Calculations on ZnCdCl4 (space group C2/m, no. 12) with r2SCAN+D3(BJ) yield a mean atomic volume of 22.9 Å^3/atom. Calculations on NbVCSi (space group R3m, no. 160) with PET-OMAD-S (machine-learned potential) yield a mean atomic volume of 12.6 Å^3/atom.